Calculated properties

We ran SCAN+rVV10 on rhombohedral W2N (R-3m) (at 8 GPa) and found that its atomic volume is 11.7 Å^3/atom.